{"formula": "a single Ru adatom on Cu(111) with Cr in a quarter of its top layer", "xc": "transition-state theory on r²SCAN+rVV10 with PBEsol's prefactor", "remark": "not checked against measurements; the search for paths was incomplete; the program warned about an electronic state; functionals disagree on its spin; the added element's arrangement is assumed; only a scale, as the barrier is under 3 kT", "hop frequency per pathway in the easiest direction at 25 °C [s⁻¹]": 1.9e+11, "hop frequency per pathway in the easiest direction at 100 °C [s⁻¹]": 3e+11, "hop frequency per pathway in the easiest direction at 250 °C [s⁻¹]": 4.9e+11, "hop frequency per pathway in the easiest direction at 400 °C [s⁻¹]": 6.5e+11}